Computed values

r2SCAN meta-GGA run on Ce2 Co5 Fe12 (No. 166) finished: site moments (Ce) = -1.06 μB
r2SCAN meta-GGA run on MgNiRh4In2 (P4/mmm) finished: permittivity at 633 nm (ε1) = -3.5, permittivity at 633 nm (ε2) = 24
r2SCAN meta-GGA run on Co6 Ge6 La1 (No. 191) finished: absorption of a small sphere in water (400 to 700 nm) = 12 μm²/μm³, absorption of a small sphere in water (700 to 1350 nm) = 3.9 μm²/μm³
r2SCAN meta-GGA run on B1 N3 Sr3 (No. 123) finished: field gradient Vzz (B) = -3.46 ×10²¹ V/m², field gradient's asymmetry (B) = 0.00, quadrupole coupling size (B) = 3.40 MHz, highest NQR line (B) = 1.70 MHz